DFT results

Crystal & System & Functional & Remark & Smallest r(Cl–Rh) to a substrate atom [angstrom] & Longest Cl–Rh(surf) bond length [angstrom] & Height h above the top non-H atom of the adsorbate-free slab [angstrom] \\
\hline
uncovered (111) face of rhodium & Cl atom (bonded to 3 Rh of the surface; one of 3 alike) of reacted PCl3 (split into P (on Rh) and 3 × Cl (on Rh)), at a coverage of 1.01/nm² & r²SCAN+rVV10 & other products may be lower & 2.40 & 2.48 & 1.9 \\